Calculated properties

DFT (r2SCAN) predicts that Er2CoAl3 (P63/mmc) has a stiffness coefficient c11 of 185 GPa, a stiffness coefficient c12 of 52.7 GPa, a stiffness coefficient c13 of 43.9 GPa, a stiffness coefficient c33 of 179 GPa and a stiffness coefficient c44 of 63.8 GPa.
DFT (r2SCAN) gives Nb4GaGe (#124) a stiffness coefficient c11 of 295 GPa, a stiffness coefficient c12 of 118 GPa, a stiffness coefficient c13 of 141 GPa, a stiffness coefficient c33 of 265 GPa, a stiffness coefficient c44 of 124 GPa and a stiffness coefficient c66 of 112 GPa.
DFT (r2SCAN) gives La3IrPt2Ga3 (#189) a stiffness coefficient c11 of 122 GPa, a stiffness coefficient c12 of 65.8 GPa, a stiffness coefficient c13 of 86.1 GPa, a stiffness coefficient c33 of 181 GPa and a stiffness coefficient c44 of 43.7 GPa.
r2SCAN+rVV10 predicts that C8H24Cl2CuN4O8 (#2) has a stiffness coefficient c45 of 0.1 GPa, a stiffness coefficient c46 of -2.1 GPa and a stiffness coefficient c56 of 3.0 GPa.